{"formula": "Y6AlC2Pb", "sg": "P4/mmm", "case": "-3% biaxial strain in the (001) plane", "xc": "r2SCAN", "DOS at E_F [states/eV per atom]": 0.274}
{"formula": "rock-salt tantalum monocarbide", "xc": "PBE", "DOS at E_F [states/eV per atom]": 0.328, "Fermi-surface average of v_F [10⁵ m/s]": 9.517}